{"formula": "(101) face of α-cristobalite SiO₂ carrying 4.9 NH₂ per nm²", "case": "etch step (*O)3Si(OH) + H2O(g) → (*O)2Si(OH)2 + *OH (H2O breaking the Si-O back bond), computational cell spanning 1.63 nm² in the surface plane", "xc": "r²SCAN+rVV10", "remark": "the surface is metastable, as it has a lower form", "Δμ_⊥ per cell (initial surface → adsorbed products, outward positive) [e Å]": -0.03}
{"formula": "β-phase Si₃N₄ (0001) surface functionalized with NH₂ at 6.0 groups/nm² and NH at 6.0 groups/nm²", "case": "etch step (*N)2(*NH)SiF + HF(g) + MeOH(g) → (*N)2SiF2···*NH2 + CH3OH(g) (HF adding across the Si-N back bond (to *NH), with MeOH as the proton's relay), computational cell spanning 1.50 nm² in the surface plane", "xc": "r²SCAN+rVV10", "outward surface dipole change per cell from before to after the step, with any gas-phase product removed [e Å]": -0.05}